hexagonal lanthanum sesquioxide, Zr atom occupying a La lattice site neighboring a F atom occupying an O lattice site, lowest-energy structure taken separately for each charge; DD-r2SCAN (remark: not checked against measurements); relaxation volume ΔV_rel of the 0 charge state: -1.2 Å^3; dE_f/dε for biaxial strain in the (001) plane, tension positive, q = 0: -24 meV/%; rate of change of the formation energy with uniaxial-stress tensile strain along [100], q = 0, lowest value over orientations: -54 meV/%; maximum ∂E_form/∂ε over orientations, uniaxial tension along [100] with lateral relaxation, charge state 0: 32 meV/%
CHCHC(ads) → CHC(ads) + CH(ads) on Ir(100); harmonic transition-state theory on RPBE//rev-vdW-DF2; log10(k_1/s⁻¹), forward step, T = 200 °C: 2.6; log10(k_1/s⁻¹), forward step, T = 300 °C: 4.5; log10(k_1/s⁻¹), forward step, T = 400 °C: 5.8; log10 of the reverse rate constant in s⁻¹ at 300 °C, per site at unit coverages: -3.3
alpha-aluminum(III) oxide [R-3c], Al vacancy defect neighboring a Hf atom occupying an Al lattice site, lowest-energy structure taken separately for each charge; r2SCAN meta-GGA (remark: not checked against measurements); (-2/-1) CTL above the VBM: 0.96 eV; pressure coefficient of the (-1/-2) transition level relative to the valence band maximum: 7 meV/GPa; rate of change with pressure of E_C − E_T for the (-1/-2) level: 43 meV/GPa
H2O* + Cl* -> HCl* + OH* step on the Al-terminated Ni2Al3(10-11) slab; harmonic transition-state theory on rev-vdW-DF2 (remark: this method missed its lab check on barriers; a lower minimum lies just before the saddle); log10 of the forward rate constant in s⁻¹ at 200 °C, per site at unit coverages: 6.0; log10 of the forward rate constant in s⁻¹ at 300 °C, per site at unit coverages: 7.3; log10 of the forward rate constant in s⁻¹ at 400 °C, per site at unit coverages: 8.2